With r²SCAN+rVV10, we obtain for the Zr3GeO8(001)/Sb2TeSe2(0001) interface an ideal work of separation (W_sep) of 0.316 J/m2, a shortest nearest-neighbour distance across the interface of 3.34 Å and a dipole-induced potential shift at the interface of 0.463 eV. Calculations on the rhombohedral Ga2O3(0001)/AlSb(111)A interface, coincidence cell 2 with r²SCAN+rVV10 yield an ideal work of separation (W_sep) of 1.52 J/m2, a shortest nearest-neighbour distance across the interface of 1.75 Å and a dipole-induced potential shift at the interface of -0.240 eV. Calculations on the Al4C3(0001)/BAs(111)A interface, coincidence cell 2 with r²SCAN+rVV10 yield an ideal work of separation (W_sep) of 1.41 J/m2, a shortest nearest-neighbour distance across the interface of 1.76 Å and a dipole-induced potential shift at the interface of -1.03 eV. Calculations on the BaPdS2(110)/HfS2(0001) interface with r²SCAN+rVV10 yield an ideal work of separation (W_sep) of 0.438 J/m2, a shortest nearest-neighbour distance across the interface of 3.32 Å and a dipole-induced potential shift at the interface of -1.87 eV.